Computed values

crystal & symmetry & system & theory & remark & result \\
\hline
SrIrCuZn & R3m & -1.5% uniaxial strain along [1-100], other dimensions held & DFT-PBEsol & - & D(E) averaged from about 0.2 eV below to about 0.2 eV above E$_F$ 0.445 states/eV per atom; mean Fermi velocity ⟨v$_F$⟩ 4.741 10⁵ m/s; energy relative to the unstrained structure 2.560 meV atom⁻¹; uniaxial tensile stress (negative in compression) -2.706 GPa \\
C$_2$LaLu & R$\bar{3}$m, No. 166 & - & WC & doubtful & mean Fermi velocity ⟨v$_F$⟩ 2.851 10⁵ m/s \\
Cd$_6$S$_2$SeTe$_3$ & P1, No. 1 & - & Stillinger-Weber (force field) & - & K$_0$ 49 GPa \\
Sr2SeS2 & C2/m & - & r2SCAN+D4 & - & m$_e$* 0.36 m₀ \\